We ran PET-OMAD-S (machine-learned potential) on Ca3YTe4 (calcium yttrium telluride) in Cmmm and found that its bulk modulus B0 is 41 GPa.
When Hg3HfSe2Br6 in P21/c is calculated with PET-MAD-S 1.6 (machine-learned potential), the bulk modulus B0 is 19 GPa.
We ran SevenNet-0 (machine-learned potential) on V8Al intermetallic in Immm and found that its bulk modulus B0 is 167 GPa.
We ran r²SCAN on L12 Ni3Sn and found that its bulk modulus B0 is 186 GPa.